Computed values

## zinc-blende ZnS, Al_Zn-Na_Zn associate, charge 0, atom: Al with 4 S at 2.22 to 2.29 Å, part of the defect
PBEsol ΔSCF on r2SCAN geometries results
remark: such values missed their lab check, which had only other elements
core-level Al 2p binding-energy shift (relative to Al on Zn's site at charge +1): -0.44 eV

## all-amorphous ZrO2-on-Al2O3 stack, Al atom (bonded to 4 O at 1.76 to 1.95 Å and 1 Zr at 3.20 Å; 1.8 Å from the defect's centre; 1.0 Å into the amorphous Al2O3 from the interface) at an O vacancy (charge +1; spin moment 1 μB; 0.5 Å into the amorphous Al2O3 from the interface) in a stack
r2SCAN ΔSCF on HSE06 geometries results
remark: atoms' shifts narrowly missed their lab check; one small model of the interface; the mean of any spin-split line; includes a move of the unpaired electrons, which photoemission may not show; the frozen core made Al's shifts 12% off in test molecules
core-level Al 2p binding-energy shift (relative to the same atom without the defect): -0.45 eV

## Al2O3/Ge(001), Al atom (bonded to 5 O at 1.76 to 2.08 Å; 3.6 Å from the defect's centre; 4.5 Å into the amorphous Al2O3 from the interface) at an O vacancy (charge +2; 3.5 Å into the amorphous Al2O3 from the interface) in a stack
HSE06 ΔSCF results
remark: atoms' shifts narrowly missed their lab check; one small model of the interface; includes a wider rearrangement of the stack; the frozen core made Al's shifts 12% off in test molecules
core-level Al 2p binding-energy shift (relative to the mean line inside the amorphous Al2O3 without the defect): 1.14 eV

## rhombohedral LaAlO3 (R-3c), Bi on Al's site, charge +2, atom: Al with 6 O at 1.86 to 1.91 Å, 3.9 Å from the defect
HSE06 ΔSCF on r2SCAN geometries results
remark: such values missed their lab check, which had only other elements
core-level Al 2p binding-energy shift (relative to the perfect crystal): 0.24 eV

## wurtzite aluminum nitride, Au_Al center, charge -2, atom: Al with 4 N at 1.81 to 1.91 Å, 3.1 Å from the defect
r2SCAN ΔSCF results
remark: such values missed their lab check, which had only other elements
core-level Al 2p binding-energy shift (relative to the perfect crystal): -1.18 eV
initial-state part of the Al 2p shift (relative to the perfect crystal): -1.15 eV
final-state (screening) part of the Al 2p shift (relative to the perfect crystal): -0.03 eV

## Al2O3/In0.5Ga0.5As(001) stack (As-terminated substrate), Al atom (bonded to 1 F at 1.74 Å, 4 O at 1.91 to 2.19 Å and 1 As at 2.66 Å; bonded to the added F; 1.2 Å into the amorphous Al2O3 from the interface) at an As dangling bond (backed by one Al, one Ga and one In) with added F (charge -1; spin moment 1 μB; 0.3 Å into the In0.5Ga0.5As from the interface) in a stack
PBEsol ΔSCF on HSE06 geometries results
remark: atoms' shifts narrowly missed their lab check; one small model of the interface; the alloy is an ordered stand-in; the mean of any spin-split line; the passivant doesn't stay bonded at the defect; the defect has rebonded away from its first site; the frozen core made Al's shifts 12% off in test molecules
core-level Al 2p binding-energy shift (relative to the same atom without the defect): -0.65 eV

## Al2O3 on (0001)-oriented SiC (4H polytype), Al atom (bonded to 4 O at 1.71 to 1.78 Å; 3.0 Å from the defect's centre; 5.8 Å into the amorphous Al2O3 from the interface at the Si face (0001) of 4H-SiC) at an O vacancy (charge +2; 2.9 Å into the amorphous Al2O3 from the interface at the Si face (0001) of 4H-SiC) in a stack
r2SCAN ΔSCF on HSE06 geometries results
remark: atoms' shifts narrowly missed their lab check; one small model of the interface; includes a wider rearrangement of the stack; atoms move off their sites; the frozen core made Al's shifts 12% off in test molecules
core-level Al 2p binding-energy shift (relative to the mean line inside the amorphous Al2O3 without the defect): 0.19 eV

## all-amorphous Al2O3-on-InGaZnO4 stack, Al atom (bonded to 4 O at 1.68 to 1.87 Å; 3.0 Å from the defect's centre; 1.9 Å into the amorphous Al2O3 from the interface) at an O vacancy with added S (charge +6; 0.9 Å into the amorphous InGaZnO4 from the interface) in a stack
r2SCAN ΔSCF on HSE06 geometries results
remark: atoms' shifts narrowly missed their lab check; one small model of the interface; includes a wider rearrangement of the stack; an unsure alignment; atoms move off their sites; the frozen core made Al's shifts 12% off in test molecules
core-level Al 2p binding-energy shift (relative to the same atom without the defect): 1.32 eV

## Al2O3 on Al0.25Ga0.75N(0001), Al atom (bonded to 4 O at 1.70 to 1.83 Å; 2.5 Å from the defect's centre; 4.5 Å into the amorphous Al2O3 from the interface at the Ga face (0001) of Al0.25Ga0.75N) at interstitial H (charge -1; 3.4 Å into the amorphous Al2O3 from the interface at the Ga face (0001) of Al0.25Ga0.75N) in a stack
HSE06 ΔSCF results
remark: atoms' shifts narrowly missed their lab check; one small model of the interface; the glass has partly ordered; the frozen core made Al's shifts 12% off in test molecules; includes this model's interface dipole
core-level Al 2p binding-energy shift (relative to the mean line inside the Al0.25Ga0.75N without the defect): 0.45 eV